Calculated properties

With CHGNet 0.3.0 (machine-learned potential), we obtain for rhombohedral BaMnFeP2O8 [R3] (remark: not the ground state) a bulk modulus of 45 GPa. With PET-OMat-S (machine-learned potential), we obtain for tetragonal La2Ru3CoPb4 [P-4m2] an elastic constant C11 of 88.55 GPa, an elastic constant C12 of 66.01 GPa, an elastic constant C13 of 69.41 GPa, an elastic constant C33 of 124.9 GPa and an elastic constant C44 of -2.32 GPa.